Simulation summary

* Pd: DFT-PBEsol electronic density of states near the Fermi level (within about 0.2 eV) 2.199 states/eV per atom, mean carrier speed at the Fermi energy 3.002 10⁵ m/s, isotropic shear modulus μ (Hill approximation) 54.05 GPa, modulus of elasticity (Hill average) 149.1 GPa, elastic stiffness coefficient c$_{11}$ 247.2 GPa, elastic stiffness coefficient c$_{12}$ 184.2 GPa [experimental value: shear modulus 48 GPa (polycrystal, 298 K), Young's modulus 123 GPa (polycrystal, conventional grain size), C11 226.1 GPa (single crystal, 300 K), C12 176.1 GPa (0 K, adiabatic)]
* MnFe2 (space group Cmcm), +2.4% biaxial strain in the (100) plane, other dimensions held: mBEEF electronic density of states near the Fermi level (within about 0.2 eV) 1.248 states/eV per atom
* Ba$_2$Pd$_3$Ga (space group Pmm2, orthorhombic), in the unit cell of Ba$_2$Au$_3$Ga: r²SCAN+SOC electronic density of states near the Fermi level (within about 0.2 eV) 0.438 states/eV per atom
* L12 ZrAl$_3$, at a pressure of 3 GPa: DFT-r2SCAN electronic density of states near the Fermi level (within about 0.2 eV) 0.425 states/eV per atom, mean carrier speed at the Fermi energy 7.575 10⁵ m/s
* Pt$_3$CuAl$_2$ (space group P3m1, trigonal): DFT-PBEsol electronic density of states near the Fermi level (within about 0.2 eV) 0.482 states/eV per atom
* TiNbSb (space group I4mm): DFT-HSE06 electronic density of states near the Fermi level (within about 0.2 eV) 0.423 states/eV per atom, mean carrier speed at the Fermi energy 4.897 10⁵ m/s
* MnCr$_7$ (space group I4/mmm, tetragonal): r²SCAN+rVV10 (remark: doubtful) electronic density of states near the Fermi level (within about 0.2 eV) 0.373 states/eV per atom, spin polarisation in the vicinity of the Fermi level 61.25 %, maximum local spin moment 3.416 μ_B
* NbRuRhAl (space group I$\bar{4}$m2, tetragonal): r²SCAN-L electronic density of states near the Fermi level (within about 0.2 eV) 0.394 states/eV per atom, mean carrier speed at the Fermi energy 4.951 10⁵ m/s